Calculated properties

Formula & System & Method & Remark & Classical turning point at 1 eV [angstrom] & Classical turning point at 3 eV [angstrom] & Classical turning point at 10 eV [angstrom] & Classical turning point at 30 eV [angstrom] & Classical turning point at 100 eV [angstrom] & Classical turning point at 300 eV [angstrom] \\
\hline
single gas-phase pair of neutral S and Zn atoms & lowest electronic state found, head-on collision, by centre-of-mass energy & scalar-relativistic LDA & not checked against measurements & 1.590 & 1.515 & 1.360 & 1.154 & 0.897 & 0.691 \\